Simulation summary

At the RPBE on r2SCAN geometries level, Nb migration by the vacancy mechanism in Ru2Al3 (I4/mmm) (on Al's site, paired with a vacancy of Al) (remark: not checked against measurements; a lower, disordered structure isn't counted) shows a solute–vacancy binding energy (positive = attractive) of 0.06 eV. At the ωB97M-V/C-PCM//B3LYP-D4 level, the aqueous cleavage of the Si-Ge bond of SiH(GeH3)(OH)-GeH3 (a cluster model of SiGe) by water (helped by NH3) (3 further explicit waters, etchant at 1 mol/L, associative path) (remark: this method missed its lab check; the change with temperature is unreliable; ωB97M-V's barriers for Ge and SiGe are far above those from measured etch rates) shows a log10 of the per-bond transition state theory rate in s⁻¹ at 80 °C in 1 M etchant of 4.2. According to binary-encounter-Bethe (BEB) theory on Hartree-Fock orbitals with an ωB97M-V threshold, gaseous AlCpCl2 (name: dichloro(cyclopentadienyl)aluminium) (remark: this method missed its lab check) has a peak electron-impact TICS of 18.8 Å². At the r2SCAN molecular dynamics level, the recoil ejection of SiCl from the surface of β-Si3N4(0001) with 6.0 NH2 and 6.0 NH per nm², then modified (NH2 replaced by Cl: 0.7 per nm²) (kick along the outward normal to the group SiCl as a whole, which has 3 Si-N bonds to the surface and whose Si lies 2.30 Å below the highest atom, 1.50 nm² cell at 0 K, one trajectory after a recoil of 37.37 eV, the departing fragment being the kicked atoms with any ligands that hung on them, less any that have broken away) shows a maximum restoring force on the departing fragment of 9.27 eV/Å and an upward displacement of the departing fragment at the peak retarding force of 1.05 angstrom. According to r2SCAN with semicore states, an O atom (bonded to 3 In at 2.04 to 2.09 Å) (the higher in coupling of 2 such) in amorphous indium zinc oxide with an atomic In:Zn ratio of 2:1 (defect-free, quenched sample 3) (remark: such values missed their lab check; a learned potential made the glass) has a ¹⁷O QCC (C_Q) of 6.22 MHz. According to RPBE on rescaled rev-vdW-DF2 geometries, near-surface N out-diffusion in Ru(10-11) (the most weakly bound atom of an adsorbed layer of 10.6 N atoms/nm² (7 per cell), with the others left on the surface, from its most stable site 2.15 to 4.3 Å deep to that up to 2.15 Å deep) (remark: not checked against measurements) has an overall activation energy (no ZPE) of 0.65 eV. At the RPBE at r2SCAN's lattice level, P<sub>Al</sub> in α-Al<sub>2</sub>O<sub>3</sub> (charge -2, C3 symmetry) shows a mean separation of the defect's phosphorus atom from 3 neighbouring oxygen atoms of 1.929 angstrom. According to DFT-HSE06, Zn<sub>Si</sub> in 3C-CSi (3C polytype, charge 0, spin 1, about C3v symmetry, nucleus: Si with 4 C at 1.85 to 1.89 Å, 1.85 Å from the atom with the most spin, mean of 3 alike) has a Voronoi spin population of the atom of -0.001 electrons, a s-orbital spin population in the atom's PAW sphere of -0.003 electrons, a p-orbital spin population in the atom's PAW sphere of -0.006 electrons and an integrated d spin density inside the atomic PAW sphere of 0.006 electrons. According to transition-state theory on RPBE with PBEsol's prefactor, a single Ru adatom at an A step (with a square microfacet) of Hf(0001) (remark: the same calculation in r2SCAN+rVV10 missed its lab check on barriers; the program warned about an electronic state; the slab's magnetism may be an artefact; the prefactor is assumed, and may be tenfold off) has a step-down hop rate per path at 25 °C of 2.8 s⁻¹, a step-down hop rate per path at 100 °C of 730 s⁻¹, a step-down hop rate per path at 250 °C of 430000 s⁻¹ and a step-down hop rate per path at 400 °C of 1.4e+07 s⁻¹. According to r2SCAN+rVV10, sub-stoichiometric tetragonal Hf<sub>0.5</sub>Zr<sub>0.5</sub>O<sub>2</sub> (P42/nmc) with 3.12% uncompensated vacancies on O sites (clamped to the polar phase's (111) plane at +2% biaxial strain, in its own lowest orientation, one quasi-random Hf16Zr16O62 cell) (remark: this method missed its lab check; the tetragonal cell is distorted, and is tetragonal only on average) has a ΔE vs. polar Pca21 film of 23.3 meV per formula unit. At the DFT-HSE06 level, S<sub>C</sub>–N<sub>C</sub> in diamond (C) (charge +2, spin 1/2, about C3v symmetry, nucleus: N with 3 C at 1.49 Å and 1 S at 1.98 Å, part of the defect and with the most spin) shows a principal component of A(¹⁴N) with the smallest absolute value of 70.2 MHz, a ¹⁴N HFC principal value A<sub>ii</sub> (second largest in magnitude) of 70.2 MHz, a largest-magnitude principal component of the nitrogen-14 hyperfine interaction of 156 MHz and a core-polarization contribution to the ¹⁴N isotropic hyperfine coupling constant of -29.0 MHz. According to DFT-r2SCAN, interstitial-type H defect near the interface of a monoclinic ZrO<sub>2</sub>(001) layer on non-crystalline SiO<sub>2</sub> (6.8 Å into the amorphous SiO2 from interface 2, bonded to 1 O at charge +1, bonded to 1 Si at charge -1) (remark: one site in one model; a metastable level in HSE06; the same calculation in HSE06 missed its lab check) has a trap level E<sub>t</sub>(0/-1) above E<sub>V</sub> of monoclinic ZrO<sub>2</sub> of 2.95 eV.